{"formula": "As2Te3", "case": "ultrathin sheet", "xc": "DFT-PBEsol", "a [Å]": 3.981, "unit-cell edge length b [Å]": 9.961, "mean nearest-neighbour distance [Å]": 2.714, "thickness between the outermost atoms [Å]": 5.987, "shortest As–neighbor distance in the first coordination shell [Å]": 2.636, "maximum first-shell bond length around arsenic [Å]": 2.925}